Simulation summary

r2SCAN with semicore states gives an O atom (bonded to 1 Ga and 2 Zn at 1.82 to 1.98 Å) in a-InGaZnO₄ at a low density of 4.75 g/cm³ (melt-quench model no. 3, without defects) (remark: such values missed their lab check; a learned potential made the glass; the sign means little, as η is near 1) a C_Q(¹⁷O) of -3.76 MHz.